PBEsol+DMFT gives Ti2W2CN (I-4m2) a largest lasting moment of a d shell in the paramagnet of 0.143 μB, a largest instantaneous moment of a d shell of 1.560 μB and a mass enhancement of the quasiparticles of 1.106.

PBEsol+DMFT gives CaCo2Ge2 (I4/mmm) a largest lasting moment of a d shell in the paramagnet of 0.098 μB, a largest instantaneous moment of a d shell of 1.387 μB and a mass enhancement of the quasiparticles of 1.283.

PBEsol+DMFT gives Pt3Rh (P-6m2) a largest lasting moment of a d shell in the paramagnet of 0.284 μB, a largest instantaneous moment of a d shell of 1.323 μB and a mass enhancement of the quasiparticles of 1.118.

PBEsol+DMFT gives AgFeSb (P4/nmm) a largest lasting moment of a d shell in the paramagnet of 2.191 μB and a largest instantaneous moment of a d shell of 2.529 μB.

PBEsol+DMFT predicts that YFe2P2 (I4/mmm) (in the unit cell of YRu2P2) has a largest lasting moment of a d shell in the paramagnet of 0.514 μB, a largest instantaneous moment of a d shell of 1.784 μB and a mass enhancement of the quasiparticles of 1.595.

PBEsol+DMFT predicts that TaW2Ru (F-43m) has a largest lasting moment of a d shell in the paramagnet of 0.130 μB, a largest instantaneous moment of a d shell of 1.539 μB and a mass enhancement of the quasiparticles of 1.061.

PBEsol+DMFT gives Zr2VAl3 (R-3m) (uniaxial [0001] strain of +2.4%) a largest lasting moment of a d shell in the paramagnet of 1.010 μB, a largest instantaneous moment of a d shell of 2.170 μB and a mass enhancement of the quasiparticles of 1.499.

PBEsol+DMFT gives Sr2Cr3As2O2 (I-4m2) (-3% biaxial strain in the (001) plane) a largest lasting moment of a d shell in the paramagnet of 3.680 μB and a largest instantaneous moment of a d shell of 3.781 μB.